Calculated properties

formula & symmetry & system & experimental value & functional & remark & result \\
\hline
AuLa₂LiO₂STe & Pmm2, orthorhombic & 1 + 1 superlattice & - & DFT (PBEsol) & - & crystal density 7.302 g cm⁻³; average nearest-neighbor distance 2.469 Å; unit-cell parameter a 4.085 Å; cell length b 4.130 Å; c-axis lattice parameter 9.078 Å; average bond length from Te to its 4 closest atoms 2.790 Å \\
3R-NbS2 & R3m & - & NbS2 (phase not stated): formation enthalpy -356 kJ/mol, or -1.23 eV/atom (298.15 K) & r2SCAN+rVV10 & - & formation energy from the elements -1.3 eV/atom \\
CoMo₂Rh & Pmmn, orthorhombic & - & - & WC & - & mean density of states in a window of roughly ±0.4 eV centred on E_F 0.952 states/eV per atom \\
B1 hafnium nitride & - & - & formation enthalpy -88.2 kcal/mol (B1, 298 K) & rev-vdW-DF2 & - & formation energy from the elements -2.1 eV/atom \\
Fe₂NbPt & P4/mmm, tetragonal & - & - & MGGAC & - & mean density of states in a window of roughly ±0.4 eV centred on E_F 0.572 states/eV per atom; spin polarization ratio near the Fermi energy -62.20 %; maximum atom-resolved spin moment 2.158 μ_B \\
Cu3Ag3Al2 & Pmm2 & 1 + 1 superlattice & - & DFT (PBEsol) & - & formation energy from the elements -0.1 eV/atom \\
Cr2TiTe4 & C2/m & - & - & r2SCAN meta-GGA & - & net magnetization 1.1 μB per atom \\
cubic lanthanum aluminate & - & - & La2Al2O6 (R-3c): formation enthalpy -3588 kJ/mol (298 K) & RPA@r2SCAN & doubtful: it includes the strain energy of another functional's geometry & formation energy from the elements -3.6 eV/atom \\
Ir₄SiSnZr₂ & Amm2, orthorhombic & 1 + 1 superlattice & - & PET-OMAD-S (machine-learned potential) & - & VRH shear modulus G 49.85 GPa; VRH Young's modulus 138.0 GPa; largest normal-mode wavenumber at the simulation cell's Brillouin-zone center 339.1 cm-1; VRH Poisson's ratio 0.384; speed of sound (longitudinal, polycrystalline) 4.379 km/s; v_t (polycrystal) 1.901 km/s \\
S₂Se₂VZn₂ & C2, monoclinic & 1 + 1 superlattice & - & DFT (PBEsol) & - & V/N 22 Å3/atom \\
Co₂Pt & Pnma, orthorhombic & - & - & DFT (PBEsol) & - & formation energy from the elements -0.1 eV/atom \\
Co₂MgSi₂Zn₃ & P3m1, trigonal & - & - & TM & - & mean density of states in a window of roughly ±0.4 eV centred on E_F 0.311 states/eV per atom \\
Pb₂Pd₂SSe & P2₁, monoclinic & 4 + 4 superlattice & - & r2SCAN meta-GGA & - & V/N 22 Å3/atom \\
BCNa & P6₃/mmc, hexagonal & - & - & mBJ & doubtful & electron band mass 0.53 m₀ \\
Ir₃Nb₂Ru₃ & P6̄m2, hexagonal & 1 + 1 superlattice & - & LAK & - & mean density of states in a window of roughly ±0.4 eV centred on E_F 0.924 states/eV per atom \\
IrTiZr & Imma, orthorhombic & - & - & r2SCAN meta-GGA & - & unit-cell parameter a 5.379 Å; cell length b 5.514 Å; c-axis lattice parameter 7.092 Å; crystal density 10.46 g cm⁻³; average nearest-neighbor distance 2.728 Å; average bond length from Zr to its 16 closest atoms 3.145 Å \\